Calculated properties

interstitial O near the interface of amorphous Al2O3 on amorphous InGaZn4O7, 4.3 Å into the amorphous InGaZn4O7 from interface 1, bonded to 1 Ga + 1 In + 2 Zn at charge 0, bonded to 2 Al + 1 In + 1 Zn at charge -2 by HSE06 hybrid DFT (remark: one site in one model; a metastable level; the glass itself may hold the carrier; includes a wider rearrangement of the stack; not converged with the cell's size; its depth differs with its charge; this method missed its lab check; includes rebonding) => vertical transition level relative to the a-InGaZn₄O₇ valence band maximum, q = -1 → -2 2.98 eV, E_relax after vertical transition (-1 → -2) 2.19 eV, offset ΔQ of the potential energy minima in the configuration coordinate diagram, -1/-2 11.7 amu^½ Å